Simulation summary

A substitutional P impurity at the O site in beta-gallium oxide in C2/m (3-fold O site with 2 tetrahedral Ga neighbors, q = +1, P off-center after relaxation) was studied in r2SCAN + T-matrix (remark: not checked against measurements; the defect's scattering is probably a little low; a charged defect's resonance can depend on the cell's size), where its lowest phonon resonance frequency (sharp or broad resonance) in the scattering phase shifts equals 2.6 THz.
inward hopping of H atoms at the stepped (211) facet of Rh (hydrogen coverage 1.4 nm⁻², from the most favorable site on the surface to the most favorable one at most 2.15 Å beneath it, neglecting quantum tunneling) was studied in RPBE + harmonic transition-state theory on rescaled rev-vdW-DF2 geometries and vibrations (remark: the same calculation in rev-vdW-DF2 missed its lab check), where its base-10 logarithm of the rate constant in s⁻¹ at 200 °C equals 3.8, its base-10 logarithm of the rate constant in s⁻¹ at 300 °C equals 5.4 and its base-10 logarithm of the rate constant in s⁻¹ at 400 °C equals 6.5.
Within r²SCAN, B on Ga's site next to interstitial N in wurtzite GaN in P63mc (charge -1, Cs symmetry, local vibrational mode: the highest of 10, shared by the defect's N and B) is found to have a ¹¹B→¹⁰B isotope shift of the harmonic frequency for the defect's B atom of 22.7 cm^-1, a harmonic ¹⁴N → ¹⁵N isotope shift for the defect N atom of -23.0 cm^-1 and a harmonic isotopic shift on substituting ¹⁵N for ¹⁴N at a site 1.48 Å from the defect's N of -2.8 cm^-1.
An O atom (bonded to 2 Ga and 1 Zn; 2.48 Å from the defect) at an O vacancy with one H 4.2 Å away (charge -1; as H on metal; the missing O was bonded to 1 In and 2 Ga; the metals nearest to the vacant site are Zn at 1.7 Å, In at 1.8 Å, In at 2.3 Å, In at 2.4 Å and Ga at 3.5 Å) in amorphous mixed oxide of indium, gallium and zinc in the atomic proportions 4:1:1 was studied in HSE06 on r2SCAN geometries (remark: such values missed their lab check; a learned potential made the glass; metals trap two of the electrons, and in HSE06 such forms are almost never as stable as charge +1), where its C_Q(¹⁷O) equals 5.71 MHz.
Within ωB97M(2) with measured sublimation enthalpies and rev-vdW-DF2's formation energy of the solid, the reaction of gaseous TiI4 with 10 SiH2I2(g) to give solid TiSi2, 8 SiHI3(g) and 6 H2(g) (remark: the same calculation in ωB97M-V missed its lab check) is found to have a heat of reaction at 298 K (ΔH) of -0.53 eV.
Within PBEsol ΔSCF on r2SCAN+rVV10 geometries, a Cl atom (in ClMoO2; bonded to Mo) of reacted MoO2Cl2 (split into ClHMoO3 (with OH from the slab, with no bond to the surface) and Cl (on Zn)) on hydroxylated wurtzite ZnO(10-10), with 3.0 terminal OH, 3.0 bridging OH and 3.0 H2O per nm² (coverage 0.75 per nm²) (remark: not checked against measurements; other products may be lower) is found to have a Cl 2p3/2 XPS chemical shift referenced to the Cl atom bonded to Mo in the free MoO2Cl2 molecule of -2.16 eV.
Within r2SCAN+rVV10, an α-In2Se3 monolayer (at -2% biaxial strain, in a form with sixfold metals and the middle anion off-centre, on the polar form's lattice) (remark: not checked against measurements) is found to have an energy relative to the polar form of -39.63 meV per 5-atom cell.
Within PBEsol ΔSCF on r2SCAN geometries, interstitial Ir in α-Al2O3 in R-3c (charge +1, atom: O with 4 Al at 1.85 to 2.40 Å and 1 Ir at 2.01 Å, 2.0 Å from the defect) (remark: such values missed their lab check) is found to have a change in oxygen 1s binding energy from its perfect-crystal value of 0.66 eV.
interstitial O near the interface of amorphous HfO2 on amorphous Al2O3 (5.5 Å into the amorphous Al2O3 from interface 1, bonded to 1 Al + 1 O at charge +1, bonded to 3 Al at charge -2) was studied in HSE (remark: one site in one model; a metastable level; not converged with the cell's size; this method missed its lab check; includes rebonding), where its vertical trap level ET − EV(a-HfO2) for charge -1 → -2 equals 3.99 eV, its relaxation energy after the vertical transition from charge -1 to -2 equals 2.32 eV and its mass-weighted atomic displacement on charge capture or emission, ΔQ (-1/-2) equals 5.3 amu^½ Å.
Within r2SCAN+rVV10, the reaction AlCl3 → AlCl2* + Cl* (dissociative adsorption) on clean Co(0001) (cell cross-section 0.84 nm² parallel to the surface) (remark: not checked against measurements; other bonds change too) is found to have a reaction energy ΔE, separated reactants → product of -2.46 eV.
the wet-chemical oxidation of SiGe by aqueous peracetic acid as modeled at the Si-H bond of the Si(GeH3)(SiH3)2-H cluster (oxidation by a one-step mechanism, 1 mol dm⁻³ etchant, 3 explicit water molecules added) was studied in PBE0-D3(BJ)/SMD//B3LYP-D4 (remark: this method missed its lab check; another saddle is lower in this method), where its Gibbs free energy barrier at 25 °C (largest rise from the reactants or any preceding minimum) equals 125.2 kJ/mol and its log10 of the per-bond transition state theory rate in s⁻¹ at 25 °C in 1 M etchant equals -9.1.
gaseous SbF5 (name: antimony pentafluoride) was studied in binary-encounter-Bethe (BEB) theory on Hartree-Fock orbitals with an ωB97M-V threshold (remark: this method missed its lab check; its ionization threshold is unsure), where its maximum of the total ionization cross section σ_ion(E) for electron collisions equals 7.42 Å².
Within HISS, N on O's site next to interstitial H in InGaZnO4 in P2/m (with its cations ordered, on the O site with 2 Ga + 2 Zn neighbours at a mean 2.03 Å, net spin 1 μB at charge +3 and 0 μB at charge +2, in a metastable form at charge +2) (remark: one charge is never the lowest (negative U); the pair isn't bound at some charges; this method missed its lab check) is found to have a transition level ε(3+/2+) measured from the VBM of 1.56 eV and a transition level ε(3+/2+) measured down from the CBM of 2.49 eV.
one W atom adsorbed on the Cu(110) slab with an applied equibiaxial tensile strain of 1.5% was studied in transition-state theory on RPBE with r2SCAN+rVV10's prefactor (remark: not checked against measurements; the adatom is metastable, as it's lower once it enters or rearranges the surface; functionals disagree on its spin), where its single-path hopping rate in the second most favourable direction at 25 °C equals 1.2e-15 s⁻¹, its single-path hopping rate in the second most favourable direction at 100 °C equals 3.8e-10 s⁻¹, its single-path hopping rate in the second most favourable direction at 250 °C equals 0.00072 s⁻¹ and its single-path hopping rate in the second most favourable direction at 400 °C equals 2.1 s⁻¹.
An O atom (bonded to 1 Ga and 3 Zn; 3.34 Å from the defect) at an O vacancy (charge +2; the missing O was bonded to 2 Ga and 2 Zn; nearest metals Zn at 2.1 Å, Ga at 2.5 Å, Zn at 2.5 Å, Ga at 3.3 Å and Ga at 3.3 Å) in amorphous mixed oxide of indium, gallium and zinc in the atomic proportions 1:3:6 was studied in r²SCAN (remark: not checked against measurements; a learned potential made the glass; includes a lasting rearrangement of the glass; without the cell's charged background, about 0.2 eV higher per unit of positive charge; with the core hole its sign may differ), where its O 1s XPS binding energy shift (initial-state approximation) referenced to the mean of all O sites in the defect-free film equals 0.18 eV and its initial-state oxygen 1s core-electron binding energy minus that of the same atom without the defect equals 0.22 eV.
Within r2SCAN+rVV10, one boron atom on free-standing monolayer hexagonal BN with a four-atom pore made by removing one N and its three neighbours (remark: barely checked against measurements) is found to have a BE at the most stable site (vs. gas-phase atom, positive if bound) of 11.35 eV and an energy relative to an adatom on the pristine sheet, at its deepest site of -10.72 eV.
C diffusion in the W bulk was studied in GGA-PBEsol (remark: the same calculation in r2SCAN missed its lab check), where its C interstitial migration energy barrier equals 1.56 eV.
the vapor-phase conversion of IrCl3 to Ir((CH3)3CNH)Cl2 by protonolysis with (CH3)3CNH2 (byproduct HCl) was studied in r2SCAN-D4//ωB97X-D3(BJ) (remark: the same calculation in ωB97M-V missed its lab check on transition metals' reaction enthalpies; strong spin-orbit coupling is left out), where its reaction enthalpy ΔHr (298 K) equals -44.2 kJ/mol.
HCO adsorbed on Mo(321) precovered with 5.4 I per nm² (1.11 nm² cell) was studied in rev-vdW-DF2 (remark: this method missed its lab check on clean surfaces), where its formation energy w.r.t. CH4(g) + H2O(g) + H2(g) equals 1.01 eV and its ΔE_ads relative to the clean surface (positive = weaker adsorption) equals 0.83 eV.
The Sn-C pair (Sn_Hf–C_O) in monoclinic hafnium oxide in P2_1/c (O site surrounded by 3 Hf atoms averaging 2.08 Å away, m_tot(q = +1) = 1 μB, m_tot(q = 0) = 2 μB) was studied in HISS (remark: one charge is never the lowest (negative U); the spin is unsure; this method missed its lab check), where its transition level ε(+/0) measured from the VBM equals 3.56 eV and its transition level ε(+/0) measured down from the CBM equals 3.02 eV.
an MFM capacitor at V = 0 (film: Pca21 ZrO2 (001), both electrodes: TiN (111) with Ti termination) (8 cation planes thick, rock-salt TiN strained to fit the film, abrupt single-domain model, polarization counted from cubic fluorite, with 1/2 N added for each outermost cation at its top interface, polarized away from the top interface) was studied in TASK on r2SCAN+rVV10 geometries (remark: the same calculation in HSE06 missed its lab check; a band edge is near the Fermi level in r2SCAN+rVV10, so carriers may spill into the film; electrons in the film probably pin an interface's barrier), where its EC − EF at the interface that the polarisation points away from equals 1.12 eV, its Φn (P pointing toward the interface) equals 0.20 eV, its φBp at the interface where P points from the electrode into the film equals 4.01 eV and its EF − EV at the interface that the polarisation points towards equals 4.94 eV.
Within ωB97M-V/SMD//B3LYP-D4, acid hydrolysis of the Si–N bond in the SiBN cluster model SiF3-NHBH2 by aqueous H3O⁺ (3 additional explicit water molecules, 1 M etchant, associative mechanism) (remark: this method missed its lab check; probably too high, as the hydronium must stay beside the bond) is found to have a G_rel of the reactant complex (RC) at 25 °C, with the infinitely separated reactants set to zero of 36.0 kJ/mol, a ΔG‡(TS1) vs. separated reactants (Si–O formation, 25 °C) of 53.9 kJ/mol, a ΔG for forming the first intermediate, an adduct, from the separate reactants at 25 °C of 52.3 kJ/mol, a ΔG_TS2 relative to the free reactants (Si-O bond forming, T = 25 °C) of 88.4 kJ/mol, a relative free energy at 25 °C of the adduct formed as the second intermediate, with the sum of the isolated reactants set to zero of 72.0 kJ/mol and a G(TS3, H transfer) − G(isolated reactants) at 25 °C of 78.0 kJ/mol.
Within r2SCAN+rVV10, perovskite-phase BaTiO3 with Nd occupying 4 of the Ba sites and Al occupying 4 of the Ti sites in 8 formula units (single special quasi-random cell, stress-free bulk, Cc) (remark: not checked against measurements) is found to have an ECN of Nd of 11.0, a maximum Nd displacement from the ideal position of 0.16 Å, a mean distance between titanium and its coordinating neighbours of 1.950 Å, a minimum Ti bond distance d_min of 1.915 Å, an ECN of Ti of 6 and a maximum Ti displacement from the ideal position of 0.02 Å.
indium-doped GaN, hexagonal BN-like polymorph with planarity enforced, 8.33% cation-site doping (lattice-matched in plane to wurtzite (0001), biaxially strained by -3%, one SQS supercell (Ga44In4N48)) was studied in r2SCAN+rVV10, where its average Bader charge of Ga equals 1.64 e, its average Bader charge of In equals 1.61 e and its average Bader charge of N equals -1.64 e.